Computed values

At the HSE06 level, Ag4 As1 I1 Se4 [I-4] shows a calculated electronic band gap of 1.02 eV.